Calculated properties

When the point defect Zn_Nb in Nb2Cu3O8 (P-1) (site fraction 1/4) is calculated with DFT-r2SCAN (remark: not the ground state), the largest single-site spin moment (m_max) is 0.664 μ_B.

When the point defect Pb_Mg in InLa2MgN (P4/mmm) (site fraction 1/6) is calculated with MS1 (remark: doubtful: it includes the strain energy of another functional's geometry), the substitution energy is 0.34 eV.

When the point defect Fe_Pt (site 3 of 3) in Pt5Pu (Cm) (site fraction 1/30) is calculated with DFT-PBEsol, the substitution energy is 0.01 eV.

We ran DFT-PBEsol on the point defect N_i× in Al4TaTi (Cmcm) (36 atoms per supercell) and found that its near-Fermi-level density of states (DOS, window half-width ≈ 0.4 eV) is 0.460 states/eV per atom.

When a sheet of Ga3InTeSe3 (Cm) (1L) is calculated with r2SCAN+D3(BJ), the orientationally averaged effective hole mass (harmonic average) is 0.245 m₀.

We ran DFT-r2SCAN on a sheet of Mn3VTe8 (R-3m) (2-layer) and found that its magnetization M is 0.89 Bohr magnetons per atom.

When the point defect Au_Cd (next to 2 S and 2 Se) in ZnCd3S3Se (Amm2) (site fraction 1/12) is calculated with DFT (LDA) (remark: doubtful: the moment doesn't fit the electron count, so bands are partly filled on this k-mesh), the calculated largest energy gap near the Fermi level is 0.647 eV and the calculated energy gap between occupied and unoccupied states is 0.000 eV.

When WV2 (Fd-3m) is calculated with TM, the near-Fermi-level density of states (DOS, window half-width ≈ 0.4 eV) is 0.632 states/eV per atom.

When the (100) surface of SrScPt2Zn (I-4m2) (4.2 Å film) is calculated with DFT-HSE06, the work function φ is 3.26 eV.

When the (100) surface of Ti2Ni (I4/mcm) (11.9 Å film) is calculated with DFT (LDA) (remark: doubtful: it includes the strain energy of another functional's geometry), the surface energy is 2.40 J/m².

When Si substituting for C (next to 2 Ge and 2 Sn) in SnGe5C2 (Cm) (1 in 8) is calculated with DFT-HSE06, the near-Fermi-level density of states (DOS, window half-width ≈ 0.4 eV) is 0.020 states/eV per atom.

When Hf4NbC2N3 (Cm) is calculated with DFT-HSE06, the calculated band gap is 0.00 eV.